With rev-vdW-DF2, we obtain for rhombohedral intermetallic CoPdSn₆ (space group R3̄, rhombohedral) (remark: doubtful: it includes the strain energy of another functional's geometry) an energy of formation of -0.10 eV/atom.
With DFT (PBEsol), we obtain for tetragonal calcium nickel silver antimonide Ca₂Ni₄AgSb₃ (space group P4̄m2, tetragonal) an energy of formation of -0.47 eV/atom.
Calculations on trigonal S2 Ta1 Te2 Zr1 (space group P3m1, trigonal) with MACE-MPA-0 (machine-learned potential) (remark: doubtful: it includes the strain energy of another functional's geometry) yield an energy of formation of -0.91 eV/atom.
Calculations on ZnB2O4 (space group I4/m) with RPA@r²SCAN yield an energy of formation of -2.21 eV/atom.
Calculations on rhombohedral lithium gold bromide LiAuBr₂ (space group R3̄m, rhombohedral) with RPA@r²SCAN yield an energy of formation of -0.98 eV/atom.
Calculations on tetragonal CaTa₂O₆ (calcium metatantalate) (space group P4/mmm, tetragonal) with r2SCAN meta-GGA yield an energy of formation of -3.26 eV/atom.
Calculations on orthorhombic lead cadmium telluride Pb₃CdTe₄ (space group Amm2, orthorhombic) with rev-vdW-DF2 yield an energy of formation of -0.30 eV/atom.
Calculations on monoclinic C3 In2 N6 (space group C2/m, monoclinic) with DFT (PBEsol) yield an energy of formation of 0.14 eV/atom.
With r²SCAN+rVV10, we obtain for orthorhombic As7 B2 Ga1 In4 (space group Imm2, orthorhombic) (remark: doubtful: it includes the strain energy of another functional's geometry) an energy of formation of -0.10 eV/atom.
With HSE06 hybrid DFT, we obtain for tetragonal cadmium rhodium silicide CdRhSi₂ (space group P4/nmm, tetragonal) an energy of formation of -0.32 eV/atom.
Calculations on monoclinic Mo2 Se4 Sn1 Te2 (space group Cm, monoclinic) with BEEF-vdW (remark: doubtful: it includes the strain energy of another functional's geometry) yield an energy of formation of -0.24 eV/atom.
Calculations on hexagonal Ge1 Ni3 Ru1 Si1 (space group P6̄m2, hexagonal) with rSCAN yield an energy of formation of -0.22 eV/atom.
With SevenNet-l3i5 (machine-learned potential), we obtain for trigonal Cd5 Hg1 S3 Se3 (space group P3m1, trigonal) an energy of formation of -0.55 eV/atom.
Calculations on tetragonal intermetallic PdPtLiZn (space group I4/mmm, tetragonal) with DFT (PBEsol) yield an energy of formation of -0.53 eV/atom.
Calculations on orthorhombic Al4 In1 N1 P4 (space group Imm2, orthorhombic) with SevenNet-l3i5 (machine-learned potential) yield an energy of formation of -0.51 eV/atom.
Calculations on hexagonal rhenium iron germanide ReFeGe (space group P6₃/mmc, hexagonal) with r2SCAN meta-GGA yield an energy of formation of 0.32 eV/atom.
With SCAN+rVV10, we obtain for tetragonal intermetallic CoIn₃Ni₄ (space group P4/mmm, tetragonal) (remark: doubtful: it includes the strain energy of another functional's geometry) an energy of formation of -0.05 eV/atom.
With TM, we obtain for trigonal rubidium sodium tantalum selenide Rb₂NaTa₃Se₉ (space group P3̄m1, trigonal) (remark: doubtful: it includes the strain energy of another functional's geometry) an energy of formation of -0.74 eV/atom.
Calculations on tetragonal Bi2 Cl1 Ho1 O4 (space group P4/mmm, tetragonal) with SevenNet-0 (machine-learned potential) yield an energy of formation of -2.10 eV/atom.
With MACE-MPA-0 (machine-learned potential), we obtain for monoclinic intermetallic Co₃Au₃In₂ (space group Pm, monoclinic) an energy of formation of 0.15 eV/atom.
Calculations on WPd5Te (space group P4/mmm) with MACE-MPA-0 (machine-learned potential) yield an energy of formation of -0.10 eV/atom.
Calculations on orthorhombic indium niobium oxide In₃NbO₇ (space group C222₁, orthorhombic) with r2SCAN meta-GGA (remark: doubtful: it includes the strain energy of another functional's geometry) yield an energy of formation of -2.13 eV/atom.
Calculations on monoclinic C1 N1 Ti4 Zr4 (space group C2/m, monoclinic) with PET-OMat-S (machine-learned potential) yield an energy of formation of -0.56 eV/atom.
With r²SCAN+D3(BJ), we obtain for monoclinic C₆H₁₄Cl₄CoN₂ (space group P2₁/c, monoclinic) an energy of formation of -0.39 eV/atom.